First-principles data

Task: estimate the ωB97M-V/SMD//B3LYP-D4 result for the reaction of the F⁻ anion with GeF3–SiH3 (model compound for SiGe) that cleaves the Ge–Si linkage in water (3 further explicit waters, etchant at 1 mol/L, associative path) (remark: this method missed its lab check; no saddle was found, so a constrained structure stands in for it).
Answer: ΔE‡_el (separated reactants → TS1, Ge-F bond formation) -28.0 kJ/mol